Q: What does r²SCAN give for ordered Sr0.5Ca0.5Cd2Sb2(010) surface [C2/m] (4.7 Å film)?
A: The CBM depth below vacuum is 3.13 eV.

Task: estimate the PBE result for the (11-20) surface of GaAlB2N4 [P3m1] (7.2 Å film).
Answer: CBM depth below vacuum 2.99 eV

Q: What does PBE+D3(BJ) give for an atomically thin sheet of Bi2SSeTe [R3m] (2 layers) (remark: doubtful)?
A: The CBM depth below vacuum is 5.27 eV.

Q: What does PBE give for BInP2(11-20) surface [R3m] (5.4 Å film)?
A: The CBM depth below vacuum is 4.04 eV.

Q: What does PW91 give for a (0001) thin film of trisilicon tetranitride (about 7 Å thick, with P for the outermost N)?
A: The CBM depth below vacuum is 4.37 eV.

Q: What does PBEsol give for an atomically thin sheet of Hf2S6Zr?
A: The CBM depth below vacuum is 5.27 eV.

Task: estimate the PBEsol result for ordered Hg0.25Zn0.75S(010) surface [Cm] (3.9 Å film).
Answer: CBM depth below vacuum 3.63 eV

Task: estimate the r2SCAN+D3(BJ)-ATM result for an atomically thin sheet of In3SSeTe [Cm] (3 layers) (remark: doubtful).
Answer: CBM depth below vacuum 4.38 eV

Task: estimate the PBEsol result for the (010) surface of ZnGeN2 [P21/c] (15.9 Å film).
Answer: CBM depth below vacuum 4.35 eV

Q: What does rev-vdW-DF2 give for a sheet of PbBr2 [P-3m1] (2 layers)?
A: The CBM depth below vacuum is 4.50 eV.

Q: What does vdW-DF-cx give for ordered Sn0.5Ge0.5(110) surface [F-43m] (8.7 Å film, hydrogen-capped)?
A: The CBM depth below vacuum is 3.88 eV.

Task: estimate the HSE06 result for the (110) surface of HfTiO4 [I41md] (9.4 Å film).
Answer: CBM depth below vacuum 4.05 eV

Q: What does HSE06@PBE give for an atomically thin sheet of SSb2Te2 [R3m] (2 layers) (remark: doubtful)?
A: The CBM depth below vacuum is 3.69 eV.

Q: What does PBEsol+D3(BJ) give for the (010) surface of MgZn3O4 [Amm2] (11.9 Å film)?
A: The CBM depth below vacuum is 5.86 eV.

Q: What does PW91 give for As2GaIn2P(11-20) surface [P3m1] (8.3 Å film)?
A: The CBM depth below vacuum is 3.96 eV.

Q: What does PBE give for an atomically thin sheet of 2H-tungsten(IV) telluride (3 layers)?
A: The CBM depth below vacuum is 3.60 eV.

Q: What does PBE give for InO3Sc(0001) surface [R-3] (14.5 Å film)?
A: The CBM depth below vacuum is 3.28 eV.

Task: estimate the PBEsol result for an atomically thin sheet of molybdenum sulfoselenide [Pm] (2 layers) (remark: doubtful).
Answer: CBM depth below vacuum 4.03 eV

Q: What does HSE06@PBE give for the (100) surface of Ga2AlAs3 [Imm2] (4.0 Å film)?
A: The CBM depth below vacuum is 3.35 eV.

Q: What does PBE give for ordered Si0.5Ge0.5(010) surface [Imm2] (3.9 Å film, hydrogen-capped)?
A: The CBM depth below vacuum is 2.93 eV.

Task: estimate the PBE0@PBE result for tetragonal γ-lithium aluminium oxide(001) surface (7.8 Å film).
Answer: CBM depth below vacuum 1.80 eV

Task: estimate the LDA result for the (100) surface of Si2CGe [Pmn21] (9.7 Å film).
Answer: CBM depth below vacuum 4.76 eV

Task: estimate the PBE result for AuITe(001) surface [P2_1/c] (10.7 Å film).
Answer: CBM depth below vacuum 4.70 eV

Task: estimate the rSCAN result for RuSeTe(100) surface [Pmn2_1] (9.9 Å film).
Answer: CBM depth below vacuum 4.93 eV

Q: What does PBE+D3 give for an atomically thin sheet of CdI2-type stannic selenide (3 layers)?
A: The CBM depth below vacuum is 5.42 eV.
Experiment gives SnSe2 (P-3m1) an electron affinity of 5.18 eV (n-type).

Task: estimate the optB88-vdW result for a sheet of SnPt2S6 [P-31m] (1 layer).
Answer: CBM depth below vacuum 4.72 eV

Task: estimate the r2SCAN+D3(BJ) result for In2S2Se(100) surface [C2] (4.9 Å film).
Answer: CBM depth below vacuum 5.19 eV

Q: What does HSE06@PBE give for the (110) surface of chalcopyrite MgSnAs2 [I-42d] (10.8 Å film)?
A: The CBM depth below vacuum is 4.13 eV.

Q: What does RPBE+D3 give for ordered Bi2S1.5Te1.5(010) surface [Cm] (8.4 Å film)?
A: The CBM depth below vacuum is 3.80 eV.

Task: estimate the HSE06@PBE result for an atomically thin sheet of tin(IV) oxide [P-3m1] (1 layer).
Answer: CBM depth below vacuum 5.53 eV
Experimentally, SnO2 (P42/mnm) has an electron affinity of 4.8 eV.

Q: What does PBEsol give for the (100) surface of In5As3Sb2 [I-4m2] (8.9 Å film)?
A: The CBM depth below vacuum is 4.02 eV.

Task: estimate the HSE03 result for thallium bismuth ditelluride(10-10) surface [R-3m] (6.6 Å film) (remark: doubtful: the step to a band edge, which was taken from another method's bands, may not hold here).
Answer: CBM depth below vacuum 4.31 eV